First-principles data

With r2SCAN+rVV10, we obtain for the cubic strontium oxide (100)/rhombohedral zinc metatitanate (0001) interface an interfacial work of separation of 1.22 J/m2, a shortest distance across the interface of 1.91 Å and an interfacial dipole of -0.808 eV.

With r2SCAN+rVV10, we obtain for the cubic strontium titanate (110)/cubic lanthanum hafnate (110) interface an interfacial work of separation of 1.03 J/m2, a shortest distance across the interface of 2.01 Å and an interfacial dipole of 0.751 eV.

Calculations on the hexagonal niobium diselenide (0001)/hexagonal Pm(0001) interface with r2SCAN+rVV10 yield an interfacial work of separation of 2.88 J/m2, a shortest distance across the interface of 2.92 Å and a contact potential across the interface of 2.47 eV.

Calculations on the cubic barium zirconate (110)/tetragonal platinum(II) sulfide (101) interface with r2SCAN+rVV10 yield an interfacial work of separation of 0.886 J/m2, a shortest distance across the interface of 1.64 Å and an interfacial dipole of -1.83 eV.

Calculations on the cubic iron rhodium (111)/indium monoselenide (0001) (P6₃/mmc) interface with r2SCAN+rVV10 (remark: this method failed a lab check: work of separation) yield an interfacial work of separation of 1.14 J/m2.

With r2SCAN+rVV10, we obtain for the trigonal titanium diselenide (0001)/cubic LaPd₃(111) interface an interfacial work of separation of 1.61 J/m2, a shortest distance across the interface of 2.66 Å and a contact potential across the interface of 1.71 eV.

Calculations on the hexagonal beryllium oxide (112̄0)/orthorhombic germanium monosulfide (100) interface, fit 2 with r2SCAN+rVV10 yield an interfacial work of separation of 0.330 J/m2, a shortest distance across the interface of 2.90 Å and an interfacial dipole of 0.139 eV.

Calculations on zirconium silicate (101) (zircon type) covered by rhodium(111) with r2SCAN+rVV10 (remark: this method failed a lab check: a work of adhesion's change between two substrates) yield an interfacial work of separation of 1.35 J/m2, a work of adhesion Wad (at most 2γ_metal) of 1.35 J/m2 and a wetting angle of 120 deg.

With r2SCAN+rVV10, we obtain for the hexagonal gallium nitride (101̄0)/cubic scandium nitride (100) interface an interfacial work of separation of 1.24 J/m2, a shortest distance across the interface of 2.09 Å and an interfacial dipole of 1.10 eV.

Calculations on the monoclinic tantalum oxynitride (100)/hexagonal cadmium selenide (112̄0) interface with r2SCAN+rVV10 yield an interfacial work of separation of 0.812 J/m2, a shortest distance across the interface of 2.25 Å and an interfacial dipole of 0.374 eV.

Calculations on the B2 TbZn(110)/cubic boron phosphide (110) interface with r2SCAN+rVV10 (remark: this method failed a lab check: work of separation) yield an interfacial work of separation of 2.60 J/m2.

Calculations on Fm-3m CdF2(110) on P63mc AlN(11-20) with r2SCAN+rVV10 yield an interfacial work of separation of 2.09 J/m2, a shortest distance across the interface of 1.74 Å and an interfacial dipole of -0.0216 eV.

Calculations on P42/mnm MoO2(001) on P42/nmc HfO2(001) with r2SCAN+rVV10 (remark: this method failed a lab check: work of separation) yield an interfacial work of separation of 2.98 J/m2.

With r2SCAN+rVV10, we obtain for the CsCl-type PrMg(110)/cubic zinc sulfide (110) interface (remark: this method failed a lab check: work of separation) an interfacial work of separation of 1.88 J/m2.

With r2SCAN+rVV10, we obtain for the B1 lithium hydride (100)/rock-salt nickel oxide (100) interface an interfacial work of separation of 2.31 J/m2, a shortest distance across the interface of 1.80 Å and an interfacial dipole of -1.57 eV.

Calculations on the B1 lithium fluoride (100)/trigonal MgAl₂C₂(0001) interface with r2SCAN+rVV10 yield an interfacial work of separation of 0.507 J/m2, a shortest distance across the interface of 2.07 Å and an interfacial dipole of -1.66 eV.